formula; symmetry; case; method; remark; formation enthalpy [eV]
TaW4S9Te; R3m; neutral F interstitial, 45-atom cell, from the pure elements; vdW-DF3-opt2; doubtful: it includes the strain energy of another functional's geometry; -1.0
K2Sb2SeTe3; P1, no. 1; neutral H_i, 32-atom supercell, elemental reference states; PET-OMat-S (machine-learned potential); -; 0.7
Cu2Ge; P4/nmm, no. 129; neutral Ge_i, supercell of 24 atoms, under copper-rich conditions; DFT (PBEsol); doubtful: the cell, or its vacuum, may be too small for this result; 1.1
YCuF6; R-3, no. 148; neutral O_i, 32-atom supercell, elemental reference states; r2SCAN+D3(BJ); -; 2.4
Cu2ZnGeS2Te2; Fmm2, no. 42; neutral Zn_Te, 32-atom supercell, elemental reference states; WC; doubtful: it includes the strain energy of another functional's geometry; 1.5
Ti6Cr2C3N5; P1; neutral C vacancy (site 1 of 3), 32-atom cell, from the pure elements; MACE-MPA-0 (machine-learned potential); -; 1.1
BaSn5Te6; C2/m, no. 12; neutral Vac_Sn (site 1 of 3), 36-atom supercell, elemental reference states; DFT (PBEsol); doubtful; 1.1
Cd2GeSe4; I-4, no. 82; neutral O_i, 35-atom supercell, elemental reference states; hybrid DFT (HSE06); doubtful: it includes the strain energy of another functional's geometry; -0.3
Sc4Pd2CuGa; R-3m, no. 166; neutral Cu_Ga, 32-atom supercell, elemental reference states; MS-B86bl; doubtful: it includes the strain energy of another functional's geometry; 0.7
LaRh6In5; Cmmm, no. 65; neutral Vac_In (site 3 of 3), 36-atom supercell, elemental reference states; hybrid DFT (HSE06); doubtful: it includes the strain energy of another functional's geometry; 2.7
In2Ga2PSb3; R-3m, no. 166; neutral In_i, 32-atom supercell, elemental reference states; DFT (r2SCAN); doubtful; 0.6
VCr3; Cmcm, no. 63; neutral C_i, supercell of 32 atoms, under vanadium-rich conditions; SevenNet-l3i5 (machine-learned potential); -; 0.7